Computed values

MgFe4P4O16 [P-1, No. 2] by HSE06 hybrid DFT -> largest absolute integrated magnetization in any Fe atomic sphere 3.98 μ_B, largest absolute integrated magnetization in any O atomic sphere 0.12 μ_B
Ni(CH3O2N2)2·2H2O [C2/c, No. 15] by HSE06 hybrid DFT -> largest absolute integrated magnetization in any Ni atomic sphere 1.71 μ_B
Ni2K3AsO6 [C2/m, No. 12] by HSE06 hybrid DFT -> largest absolute integrated magnetization in any Ni atomic sphere 1.71 μ_B
C12H12Br2CuN2O3 [P-1, No. 2] by HSE06 hybrid DFT -> largest absolute integrated magnetization in any Cu atomic sphere 0.71 μ_B
NiRh2Te4 [C2/m] by HSE06 hybrid DFT -> largest absolute integrated magnetization in any Ni atomic sphere 0.95 μ_B
In2Bi5O12 [C2/m, No. 12] by HSE06 hybrid DFT -> largest absolute integrated magnetization in any O atomic sphere 0.17 μ_B
CrAg3Br2Cl6 [C2/m, No. 12] by HSE06 hybrid DFT -> largest absolute integrated magnetization in any Cr atomic sphere 2.75 μ_B, largest absolute integrated magnetization in any Ag atomic sphere 0.33 μ_B, largest absolute integrated magnetization in any Br atomic sphere 0.27 μ_B, largest absolute integrated magnetization in any Cl atomic sphere 0.10 μ_B
KMgTiBr6 [Cc] by HSE06 hybrid DFT -> largest absolute integrated magnetization in any Ti atomic sphere 0.87 μ_B